Relaxed structures from a DFT study of interstitial Cu at the As core of the 30° Shockley partial in AlAs (F-43m)

They can include metastable forms and reference structures, such as a clean host or a free molecule. Learned potentials proposed many of the starting structures, and made any amorphous part.

The defect in the dipole's cell (Al288As288Cu, charge +1), relaxed in r2SCAN:
577
Lattice="21.4726 -19.6914 0.9582 20.3661 19.6914 -0.876 0 0 16.0645" pbc="T T T"
As 12.515 9.41 -0.373
Al 14.851 10.22 -0.254
Al 28.775 10.26 -0.31
As 17.218 6.139 -0.201
As 24.19 6.138 -0.166
Al 19.54 6.952 -0.168
Al 26.495 6.968 -0.224
As 19.518 9.411 -0.186
As 26.471 9.419 -0.23
Al 21.837 10.231 -0.18
As 14.876 12.689 -0.234
Al 17.212 13.501 -0.158
Al 24.162 13.515 -0.178
As 21.949 2.857 -0.082
Al 17.279 3.68 -0.131
Al 24.251 3.684 -0.107
As 21.845 12.689 -0.149
As 17.271 15.965 -0.073
As 24.2 15.973 -0.104
Al 15.149 0.407 0.036
Al 22.08 0.403 0.047
Al 19.61 16.8 -0.045
Cu 9.549 -0.628 0.069
As 12.86 -0.431 0.107
As 19.777 -0.416 0.057
Al 26.916 -2.876 0.238
Al 12.971 -2.888 0.266
As 29.342 -6.965 0.389
Al 10.72 -6.192 0.444
As 10.692 -3.751 0.434
As 31.688 -3.617 0.378
Al 31.669 -6.117 0.48
As 8.404 -6.991 0.595
Al 6.148 -2.873 0.718
Al 34.051 -2.906 0.78
As 6.246 -0.408 0.864
Al 3.974 0.425 0.938
As 34.321 -0.434 1.103
As 41.251 -0.427 1.073
Al 38.967 0.417 1.123
As 4.242 2.878 1.202
Al 6.607 3.668 1.272
Al 34.608 3.784 1.432
As 6.658 6.136 1.374
Al 32.257 0.669 1.525
As 34.599 6.216 1.494
As 32.281 3.044 1.644
Al 9.005 6.915 1.554
Al 11.347 10.244 1.614
As 11.431 2.815 1.678
As 13.707 6.131 1.714
Al 29.955 7.019 1.665
As 29.944 9.459 1.681
Al 13.754 3.667 1.792
Al 27.696 3.712 1.828
As 20.708 6.133 1.848
As 27.663 6.161 1.781
Al 16.036 6.947 1.793
Al 23.02 6.954 1.839
As 16.024 9.411 1.766
As 22.994 9.408 1.825
Al 18.352 10.225 1.82
Al 25.306 10.228 1.786
As 25.301 12.679 1.818
As 18.459 2.86 1.897
As 25.416 2.86 1.909
Al 20.772 3.677 1.912
As 18.369 12.687 1.85
Al 20.695 13.509 1.869
Al 23.075 16.808 1.929
Al 18.595 0.406 2.046
Al 25.574 0.408 2.036
As 20.749 15.97 1.951
As 16.29 -0.415 2.078
As 23.276 -0.423 2.058
As 30.196 -0.412 2.054
Al 11.716 0.399 2.127
As 18.762 -16.814 2.194
Al 21.086 -15.984 2.164
As 21.149 -13.525 2.243
As 21.09 -3.691 2.184
Al 16.424 -2.869 2.2
Al 23.404 -2.878 2.193
Al 16.549 -12.675 2.294
Al 23.476 -12.706 2.256
As 16.54 -10.227 2.323
As 23.498 -10.244 2.284
Al 18.856 -9.415 2.281
Al 25.828 -9.438 2.33
As 18.831 -6.961 2.264
As 25.822 -6.971 2.303
Al 14.176 -6.148 2.336
Al 21.147 -6.148 2.252
As 14.122 -3.694 2.284
As 28.119 -3.686 2.287
Al 30.452 -2.879 2.339
Al 11.891 -9.417 2.443
Al 28.15 -6.16 2.375
As 9.553 -0.577 2.383
As 30.497 -10.292 2.473
As 11.867 -6.967 2.46
As 32.837 -6.96 2.521
Al 9.557 -2.973 2.495
Al 7.243 -6.194 2.622
Al 35.181 -6.18 2.722
As 7.251 -3.754 2.694
As 35.229 -3.703 2.802
Al 37.588 -2.897 2.896
Al 7.437 0.427 2.895
As 2.857 -0.418 2.959
Al 0.564 0.417 3.018
As 37.758 -0.429 3.098
Al 35.497 0.463 3.15
As 7.786 2.85 3.297
As 35.676 2.902 3.426
Al 33.443 7.011 3.523
Al 10.171 3.577 3.614
As 10.178 6.067 3.598
As 12.513 9.406 3.646
Al 31.086 3.801 3.676
As 31.121 6.228 3.662
Al 12.507 6.925 3.699
Al 28.778 10.253 3.703
As 14.953 2.849 3.835
As 17.215 6.132 3.816
As 24.189 6.139 3.847
Al 19.537 6.948 3.85
Al 26.492 6.971 3.793
As 19.516 9.407 3.83
As 26.471 9.42 3.785
Al 14.846 10.223 3.762
Al 21.837 10.227 3.838
As 14.869 12.696 3.784
Al 24.164 13.511 3.842
As 21.948 2.856 3.929
As 28.845 2.894 3.851
Al 17.275 3.673 3.888
Al 24.246 3.685 3.908
As 21.846 12.687 3.869
Al 17.206 13.504 3.857
As 17.258 15.969 3.943
As 24.207 15.971 3.92
As 19.795 -0.42 4.049
Al 22.091 0.402 4.043
Al 28.997 0.458 4.033
Al 19.597 16.801 3.967
As 26.733 -0.428 4.074
Al 15.126 0.399 4.091
As 22.224 -16.813 4.165
Al 17.635 -15.973 4.217
Al 24.562 -15.989 4.176
As 17.608 -3.696 4.201
As 24.589 -3.698 4.222
Al 19.913 -2.875 4.178
As 12.824 -0.431 4.199
As 17.677 -13.518 4.291
As 24.63 -13.528 4.265
Al 19.999 -12.699 4.258
Al 26.967 -12.723 4.332
As 20.01 -10.241 4.286
Al 15.379 -9.421 4.34
Al 22.332 -9.427 4.288
As 15.354 -6.972 4.325
As 22.316 -6.967 4.268
Al 24.639 -6.16 4.297
Al 17.663 -6.15 4.27
Al 12.966 -2.886 4.303
Al 26.908 -2.886 4.264
As 26.996 -10.254 4.352
As 13.067 -10.244 4.419
As 29.339 -6.966 4.41
As 31.686 -3.628 4.416
Al 29.331 -9.449 4.458
Al 10.711 -6.175 4.499
Al 31.668 -6.128 4.504
As 10.677 -3.721 4.533
As 8.402 -6.995 4.613
Al 6.162 -2.895 4.741
Al 34.046 -2.898 4.809
As 6.333 -0.43 4.913
Al 4.035 0.417 4.98
As 34.291 -0.421 5.128
As 41.2 -0.424 5.074
Al 38.91 0.42 5.135
As 4.249 2.875 5.224
Al 6.602 3.682 5.297
As 6.657 6.145 5.394
Al 34.597 3.78 5.472
As 34.593 6.212 5.518
Al 9.004 6.921 5.571
Al 11.346 10.244 5.632
Al 32.241 0.67 5.671
As 11.394 2.772 5.704
As 32.267 3.048 5.681
As 13.695 6.108 5.732
Al 29.947 7.016 5.687
As 29.943 9.452 5.692
Al 13.737 3.637 5.81
As 27.655 6.161 5.796
Al 16.027 6.935 5.808
As 16.018 9.402 5.779
As 22.994 9.405 5.842
Al 18.347 10.219 5.834
Al 25.306 10.222 5.805
As 25.298 12.672 5.838
As 18.472 2.859 5.91
As 25.402 2.858 5.923
Al 20.781 3.678 5.928
Al 27.679 3.714 5.862
As 20.712 6.133 5.864
Al 23.024 6.951 5.857
As 18.364 12.682 5.862
Al 20.69 13.505 5.882
Al 23.061 16.806 5.942
Al 18.648 0.407 6.048
As 20.738 15.966 5.959
As 16.365 -0.428 6.064
As 23.246 -0.429 6.069
As 30.166 -0.423 6.08
Al 25.533 0.405 6.055
As 18.746 -16.815 6.214
Al 21.075 -15.984 6.181
As 21.085 -3.696 6.199
Al 16.453 -2.883 6.208
Al 23.396 -2.883 6.21
Al 11.661 0.364 6.249
As 21.142 -13.525 6.26
Al 16.544 -12.679 6.315
Al 23.47 -12.706 6.273
As 16.537 -10.231 6.34
As 23.493 -10.245 6.301
Al 18.853 -9.419 6.298
As 18.828 -6.965 6.28
As 25.817 -6.974 6.322
Al 14.198 -6.176 6.343
Al 21.143 -6.152 6.268
As 14.161 -3.725 6.279
As 28.109 -3.69 6.31
Al 11.905 -9.468 6.445
Al 25.823 -9.44 6.351
As 11.903 -7.036 6.446
Al 28.145 -6.163 6.397
Al 30.442 -2.886 6.377
As 30.496 -10.289 6.49
As 32.836 -6.962 6.543
Al 7.243 -6.213 6.644
Al 9.549 -3.021 6.631
Al 35.175 -6.166 6.743
As 7.236 -3.771 6.733
As 35.215 -3.689 6.834
Al 37.575 -2.89 6.914
As 2.824 -0.419 6.946
Al 0.539 0.42 7.003
Al 7.358 0.424 7.006
As 37.719 -0.423 7.121
Al 35.439 0.452 7.242
As 9.543 -0.617 7.269
As 7.777 2.85 7.319
As 35.659 2.898 7.462
Al 10.169 3.588 7.641
As 10.174 6.073 7.614
Al 33.436 7.003 7.554
Al 31.077 3.805 7.723
As 31.109 6.234 7.678
Al 12.507 6.925 7.714
As 12.513 9.406 7.661
Al 28.774 10.238 7.72
As 14.973 2.85 7.844
As 17.22 6.137 7.829
Al 26.493 6.961 7.819
As 19.516 9.408 7.846
As 26.469 9.41 7.804
Al 14.847 10.221 7.775
As 14.871 12.691 7.793
As 21.952 2.855 7.95
As 28.833 2.888 7.862
Al 17.289 3.68 7.898
Al 24.251 3.681 7.935
As 24.189 6.134 7.867
Al 19.542 6.95 7.865
Al 21.835 10.225 7.854
As 21.837 12.683 7.884
Al 17.206 13.502 7.87
Al 24.154 13.503 7.859
As 17.261 15.966 7.949
As 24.175 15.959 7.935
Al 28.946 0.446 8.041
Al 19.595 16.801 7.979
As 13.002 -0.473 8.137
As 19.799 -0.42 8.079
As 26.683 -0.429 8.075
Al 15.248 0.406 8.064
Al 22.094 0.401 8.072
As 22.218 -16.813 8.177
Al 17.614 -15.977 8.24
Al 24.556 -15.987 8.193
As 17.615 -3.699 8.224
As 24.577 -3.702 8.239
Al 19.918 -2.875 8.198
As 17.67 -13.52 8.311
As 24.626 -13.527 8.28
Al 19.991 -12.7 8.276
As 20.005 -10.242 8.304
Al 22.327 -9.429 8.306
As 15.359 -6.978 8.348
As 22.31 -6.97 8.285
Al 17.667 -6.153 8.29
Al 24.632 -6.163 8.315
Al 13.026 -2.935 8.301
Al 26.893 -2.882 8.285
Al 26.966 -12.728 8.357
As 13.066 -10.251 8.446
As 26.994 -10.259 8.372
Al 15.378 -9.427 8.361
As 29.338 -6.968 8.428
As 31.69 -3.624 8.439
Al 29.329 -9.449 8.476
Al 10.755 -6.315 8.487
Al 31.666 -6.118 8.522
As 10.788 -3.907 8.498
As 8.409 -7.015 8.628
Al 6.115 -2.898 8.76
Al 34.043 -2.831 8.844
As 6.151 -0.431 8.936
Al 3.908 0.437 9
As 41.217 -0.424 9.075
Al 38.932 0.417 9.129
As 34.176 -0.37 9.194
As 4.234 2.882 9.244
Al 6.606 3.661 9.33
As 6.656 6.129 9.418
Al 34.542 3.765 9.505
As 34.59 6.204 9.544
Al 9.002 6.916 9.592
Al 11.346 10.246 9.648
As 11.447 2.805 9.699
As 32.235 3.026 9.68
As 13.71 6.129 9.744
Al 29.946 7.023 9.707
As 29.943 9.457 9.712
As 9.603 -0.63 9.825
Al 13.769 3.666 9.819
As 27.661 6.15 9.819
Al 16.039 6.947 9.823
As 16.023 9.41 9.794
Al 25.31 10.228 9.821
As 25.306 12.68 9.85
As 18.472 2.862 9.928
As 25.417 2.858 9.949
Al 20.782 3.68 9.946
Al 27.707 3.697 9.898
As 20.714 6.135 9.881
Al 23.026 6.954 9.875
As 22.997 9.409 9.858
Al 18.35 10.224 9.85
As 18.363 12.686 9.879
Al 20.687 13.506 9.9
As 30.074 -0.44 10.016
As 20.727 15.966 9.978
Al 23.047 16.803 9.962
As 16.365 -0.423 10.101
As 23.254 -0.426 10.1
Al 11.807 0.384 10.073
Al 18.649 0.409 10.08
Al 25.545 0.404 10.087
As 18.746 -16.816 10.225
Al 21.069 -15.983 10.195
As 21.084 -3.695 10.221
Al 16.462 -2.878 10.23
Al 23.396 -2.881 10.231
As 21.14 -13.525 10.275
Al 16.535 -12.681 10.335
Al 23.467 -12.708 10.29
As 23.49 -10.247 10.317
Al 18.851 -9.419 10.317
As 18.828 -6.964 10.302
As 25.81 -6.979 10.338
Al 21.143 -6.151 10.288
As 14.174 -3.725 10.313
As 28.092 -3.703 10.324
Al 32.202 0.674 10.335
As 16.536 -10.232 10.362
Al 25.819 -9.442 10.368
Al 14.202 -6.177 10.366
Al 28.135 -6.167 10.412
Al 9.591 -3.037 10.441
Al 30.408 -2.853 10.368
As 30.496 -10.291 10.507
Al 11.91 -9.475 10.48
As 11.913 -7.047 10.491
As 32.839 -6.961 10.556
Al 7.251 -6.196 10.653
Al 35.181 -6.171 10.75
As 7.263 -3.748 10.722
As 35.237 -3.702 10.827
Al 37.592 -2.891 10.925
Al 7.493 0.367 10.866
As 2.779 -0.424 10.983
Al 0.509 0.423 11.034
As 37.796 -0.433 11.121
Al 35.509 0.385 11.193
As 7.828 2.797 11.321
As 35.663 2.858 11.46
As 10.184 6.064 11.625
Al 33.436 7.014 11.572
Al 10.202 3.574 11.65
Al 31.138 3.839 11.724
As 31.108 6.265 11.703
Al 12.512 6.927 11.729
As 12.515 9.407 11.676
Al 28.779 10.254 11.737
As 17.221 6.138 11.846
Al 26.498 6.968 11.83
As 26.473 9.419 11.82
Al 14.849 10.222 11.791
As 14.871 12.691 11.808
As 14.968 2.858 11.862
As 28.892 2.864 11.884
Al 17.287 3.68 11.916
Al 24.253 3.682 11.949
As 24.193 6.138 11.884
Al 19.542 6.952 11.881
As 19.518 9.411 11.862
Al 21.838 10.23 11.869
As 21.844 12.689 11.898
Al 17.206 13.502 11.889
Al 24.162 13.513 11.87
As 24.199 15.971 11.94
As 21.952 2.858 11.968
As 17.26 15.965 11.973
Al 19.594 16.8 12.002
As 12.891 -0.442 12.135
As 19.8 -0.417 12.107
As 26.703 -0.426 12.117
Al 15.171 0.407 12.072
Al 22.096 0.404 12.098
Al 28.995 0.392 12.061
As 22.212 -16.81 12.192
Al 17.603 -15.985 12.248
Al 24.551 -15.983 12.213
Al 19.917 -2.872 12.221
As 17.672 -13.525 12.325
As 24.625 -13.523 12.297
Al 19.991 -12.702 12.292
As 20.005 -10.243 12.322
Al 22.327 -9.428 12.323
As 22.31 -6.969 12.304
Al 24.633 -6.161 12.332
Al 17.667 -6.147 12.311
As 17.614 -3.692 12.25
As 24.578 -3.702 12.259
Al 12.992 -2.899 12.3
Al 26.893 -2.878 12.299
Al 26.967 -12.726 12.373
As 26.997 -10.256 12.387
Al 15.381 -9.418 12.382
As 15.36 -6.969 12.374
As 29.345 -6.961 12.44
As 31.703 -3.6 12.429
As 13.073 -10.243 12.478
Al 29.332 -9.444 12.492
Al 10.733 -6.217 12.484
Al 31.671 -6.099 12.529
As 10.722 -3.78 12.47
As 8.41 -6.995 12.642
Al 6.147 -2.877 12.764
Al 34.083 -2.869 12.838
As 6.263 -0.411 12.884
Al 32.287 0.674 12.938
Al 3.982 0.421 12.972
As 41.212 -0.426 13.115
As 34.423 -0.45 13.235
Al 38.933 0.416 13.16
As 4.248 2.873 13.248
Al 6.623 3.64 13.323
As 6.664 6.116 13.42
Al 34.578 3.775 13.487
As 34.603 6.213 13.554
Al 9.007 6.912 13.601
As 11.442 2.808 13.726
As 32.293 3.005 13.696
Al 29.948 7.033 13.724
As 29.942 9.47 13.735
Al 11.346 10.247 13.66
As 9.495 -0.575 13.814
Al 13.76 3.666 13.839
As 13.71 6.13 13.761
As 27.664 6.154 13.831
Al 16.038 6.949 13.839
As 16.024 9.412 13.811
Al 25.31 10.231 13.835
As 18.466 2.863 13.946
Al 27.712 3.699 13.87
As 20.712 6.136 13.897
Al 23.025 6.955 13.889
As 22.997 9.41 13.874
Al 18.352 10.225 13.867
As 18.368 12.687 13.895
As 25.305 12.683 13.865
Al 20.693 13.51 13.915
As 25.422 2.86 13.962
Al 20.778 3.679 13.962
As 20.743 15.97 13.993
Al 23.068 16.808 13.972
As 16.32 -0.415 14.108
As 23.258 -0.423 14.126
As 30.306 -0.361 14.065
Al 11.694 0.374 14.117
Al 18.618 0.409 14.092
Al 25.552 0.406 14.105
As 18.748 -16.816 14.237
Al 21.07 -15.982 14.21
As 21.085 -3.691 14.243
Al 16.437 -2.87 14.245
Al 23.398 -2.879 14.249
As 21.143 -13.523 14.291
Al 16.546 -12.674 14.347
Al 23.47 -12.702 14.306
As 23.496 -10.241 14.333
Al 18.855 -9.413 14.335
As 18.829 -6.959 14.322
Al 21.144 -6.148 14.306
As 14.14 -3.699 14.322
As 28.127 -3.678 14.33
As 16.541 -10.225 14.381
Al 25.826 -9.433 14.381
As 25.824 -6.967 14.352
Al 14.187 -6.152 14.38
Al 28.152 -6.149 14.421
Al 30.447 -2.81 14.363
As 30.498 -10.295 14.52
Al 11.898 -9.433 14.489
As 11.886 -6.993 14.492
Al 9.548 -2.931 14.474
As 32.838 -6.958 14.567
Al 7.248 -6.186 14.669
As 7.254 -3.745 14.741
Al 35.184 -6.185 14.772
As 35.24 -3.718 14.852
Al 7.494 0.391 14.935
Al 37.593 -2.895 14.95
As 2.831 -0.418 14.976
Al 0.548 0.419 15.044
As 37.81 -0.435 15.174
Al 35.552 0.448 15.212
As 7.806 2.828 15.347
As 35.688 2.896 15.469
As 10.183 6.071 15.643
Al 33.439 7.026 15.572
Al 10.184 3.582 15.662
Al 31.117 3.797 15.683
As 31.123 6.231 15.709
Al 12.511 6.93 15.744
As 14.961 2.859 15.881
As 28.868 2.894 15.894
Al 29.048 0.451 16.012
As 26.766 -0.419 16.116
As 22.222 -16.812 16.204
Al 24.561 -15.987 16.218
Al 19.905 -2.87 16.235
Al 17.635 -15.973 16.266
As 17.683 -13.517 16.34
As 24.63 -13.526 16.309
Al 20.001 -12.697 16.308
As 20.013 -10.239 16.337
Al 22.334 -9.424 16.338
As 22.32 -6.964 16.318
Al 24.643 -6.155 16.345
Al 17.657 -6.142 16.326
As 17.596 -3.686 16.264
As 24.595 -3.693 16.272
Al 26.972 -12.731 16.376
As 26.999 -10.259 16.397
Al 15.374 -9.409 16.394
As 15.345 -6.958 16.387
As 13.059 -10.222 16.487
Al 29.333 -9.449 16.504
